First-principles data

* (100)-oriented C16 CuAl₂ surface, 15.2 Å film: DFT (PBE) density of states within about 0.2 eV of the Fermi level 0.380 states/eV per atom
* (010)-oriented ordered W₀.₅Mo₀.₅Si₂ surface (Cmmm, orthorhombic), 11.7 Å film: DFT (PBE) density of states within about 0.2 eV of the Fermi level 0.420 states/eV per atom
* Mo₃TiS₆Se₂ (Cm, monoclinic), two-dimensional structure, 1 layer: PBE+D3(BJ) (remark: doubtful) ionization potential 5.74 eV
* ordered Ta₀.₅Nb₀.₅N (P-6m2, hexagonal), tantalum-site vanadium, 1 in 9: DFT (r2SCAN) density of states within about 0.4 eV of the Fermi level 0.174 states/eV per atom